Calculated properties

compound; space group; method; N(E) within ~0.2 eV of EF [states/eV per atom]; mean Fermi speed [10⁵ m/s]
HfRh2Cu; P4/mmm; LAK; 0.848; 3.039